r2SCAN predicts that Si on P's site in InAlP2 (P-4m2) has a Q$_{Bader}$(Si), q = +1 of -1.13 e, a Q$_{Bader}$(Si), q = 0 of -1.27 e and a Q$_{Bader}$(Si), q = -1 of -1.39 e.